- bilayer of MoSSe (Se-Mo-S from the bottom) on WSe2 with its upper layer shifted 5/12 of the cell's long diagonal from AbA AbA stacking, sites lettered from the bottom, anions in capitals, strained to a common lattice, AbA BcB is at 1/3: r²SCAN+rVV10 (remark: not checked against measurements) E − E(AbA BcB) 7.92 meV per unit cell, distance from the top atomic plane of the lower layer to the bottom atomic plane of the upper layer 3.352 angstrom, potential step ΔV (upper minus lower vacuum) -786.3 mV
- parallel bilayer of WS2 with its upper layer shifted 1/6 of the cell's long diagonal from AbA AbA stacking, at +2% biaxial strain, sites lettered from the bottom, anions in capitals, AbA BcB is at 1/3: r²SCAN+rVV10 (remark: not checked against measurements) E − E(AbA BcB) 44.59 meV per unit cell, distance from the top atomic plane of the lower layer to the bottom atomic plane of the upper layer 3.465 angstrom, potential step ΔV (upper minus lower vacuum) -9.4 mV
- a bilayer of H-MoSTe (S-Mo-Te from the bottom) on MoSe2 in AbA CaC stacking, sites lettered from the bottom, anions in capitals, strained to a common lattice: rev-vdW-DF2 (remark: not checked against measurements; sensitive to the choice of valence shells) E − E(AbA BcB) 9.45 meV per unit cell, distance from the top atomic plane of the lower layer to the bottom atomic plane of the upper layer 3.050 angstrom
- AbA CaC stacking configuration of the H-WSTe-on-MoSe2 bilayer (S-W-Te, S facing MoSe2), anion positions in capital letters, lowest plane first, strained to remove the lattice mismatch: DFT (LDA) (remark: not checked against measurements) E − E(AbA BcB) 9.34 meV per unit cell, distance from the top atomic plane of the lower layer to the bottom atomic plane of the upper layer 2.958 angstrom, potential step ΔV (upper minus lower vacuum) 1434.6 mV, interlayer shear mode frequency in the rigid-layer approximation 17.4 cm⁻¹, interlayer breathing mode of rigid layers 29.1 cm⁻¹
- a parallel bilayer of MoSe2 with its upper layer shifted 5/12 of the cell's long diagonal from AbA AbA stacking, sites lettered from the bottom, anions in capitals, AbA BcB is at 1/3: r²SCAN+rVV10 (remark: not checked against measurements) E − E(AbA BcB) 8.67 meV per unit cell, distance from the top atomic plane of the lower layer to the bottom atomic plane of the upper layer 3.317 angstrom, potential step ΔV (upper minus lower vacuum) -31.2 mV
- bilayer of MoSSe (S-Mo-Se from the bottom) on MoSSe (Se-Mo-S from the bottom) midway between AbA BcB and AbA CaC stacking, bottom-up stacking notation, uppercase anions: optB86b-vdW (remark: not checked against measurements; sensitive to the choice of valence shells) E − E(AbA BcB) 16.88 meV per unit cell, distance from the top atomic plane of the lower layer to the bottom atomic plane of the upper layer 3.112 angstrom
- parallel bilayer of H-MoTe2 in AbA AbA stacking, -2% in-plane biaxial strain, sites labeled bottom to top, uppercase for anions and lowercase for cations: DFT (LDA) (remark: not checked against measurements) E − E(AbA BcB) 80.06 meV per unit cell, distance from the top atomic plane of the lower layer to the bottom atomic plane of the upper layer 4.208 angstrom
- parallel MoS2 bilayer at 50% of the in-plane displacement from AbA BcB to AbA CaC, +2% in-plane biaxial strain, sites labeled bottom to top, uppercase for anions and lowercase for cations: DFT (LDA) (remark: not checked against measurements) E − E(AbA BcB) 21.31 meV per unit cell, distance from the top atomic plane of the lower layer to the bottom atomic plane of the upper layer 3.002 angstrom
- parallel bilayer of MoSe2 on WSe2 with its upper layer shifted 7/12 of the cell's long diagonal from AbA AbA stacking, sites lettered from the bottom, anions in capitals, strained to a common lattice, AbA BcB is at 1/3: r²SCAN+rVV10 (remark: not checked against measurements) E − E(AbA BcB) 9.29 meV per unit cell, distance from the top atomic plane of the lower layer to the bottom atomic plane of the upper layer 3.333 angstrom, potential step ΔV (upper minus lower vacuum) -2.4 mV
- bilayer of WSSe (S-W-Se from the bottom) on MoSSe (S-Mo-Se from the bottom) in AbA AbA stacking, anion positions in capital letters, lowest plane first, strained to remove the lattice mismatch: rev-vdW-DF2 (remark: not checked against measurements; sensitive to the choice of valence shells) E − E(AbA BcB) 74.54 meV per unit cell, distance from the top atomic plane of the lower layer to the bottom atomic plane of the upper layer 3.713 angstrom
- parallel bilayer of WS2 on MoS2 with its upper layer shifted 1/6 of the cell's long diagonal from AbA AbA stacking, sites lettered from the bottom, anions in capitals, strained to a common lattice, AbA BcB is at 1/3: r²SCAN+rVV10 (remark: not checked against measurements) E − E(AbA BcB) 41.82 meV per unit cell, distance from the top atomic plane of the lower layer to the bottom atomic plane of the upper layer 3.466 angstrom, potential step ΔV (upper minus lower vacuum) 11.1 mV
- Rh^h-stacked bilayer WSe2 (AbA AbA), -1% in-plane biaxial strain, sites labeled bottom to top, uppercase for anions and lowercase for cations: optB86b-vdW (remark: not checked against measurements; sensitive to the choice of valence shells) E − E(AbA BcB) 68.36 meV per unit cell, distance from the top atomic plane of the lower layer to the bottom atomic plane of the upper layer 3.799 angstrom
- WSSe/WSe2 heterobilayer with AbA CaC stacking (WSSe on top, Se-W-S from bottom to top), anion positions in capital letters, lowest plane first, strained to remove the lattice mismatch: HSE06-D3(BJ) on r²SCAN+rVV10 geometries (remark: not checked against measurements; sensitive to the layer spacing, which this method didn't relax) E − E(AbA BcB) -0.21 meV per unit cell
- a bilayer of WSSe (S-W-Se from the bottom) on WSSe (Se-W-S from the bottom) with its upper layer shifted 5/12 of the cell's long diagonal from AbA AbA stacking, sites lettered from the bottom, anions in capitals, AbA BcB is at 1/3: r²SCAN+rVV10 (remark: not checked against measurements) E − E(AbA BcB) 8.68 meV per unit cell, distance from the top atomic plane of the lower layer to the bottom atomic plane of the upper layer 3.149 angstrom, potential step ΔV (upper minus lower vacuum) -41.4 mV
- MoSSe/MoSe2 heterobilayer with AbA CaC stacking (MoSSe on top, S-Mo-Se from bottom to top), anion positions in capital letters, lowest plane first, strained to remove the lattice mismatch: optB86b-vdW (remark: not checked against measurements; sensitive to the choice of valence shells) E − E(AbA BcB) 7.02 meV per unit cell, distance from the top atomic plane of the lower layer to the bottom atomic plane of the upper layer 3.101 angstrom
- AbA CaC stacking configuration of the H-WSTe-on-WSe2 bilayer (Te-W-S, Te facing WSe2), anion positions in capital letters, lowest plane first, strained to remove the lattice mismatch: RPA@PBEsol on r²SCAN+rVV10 geometries (remark: not checked against measurements; sensitive to the layer spacing, which this method didn't relax) E − E(AbA BcB) -9.38 meV per unit cell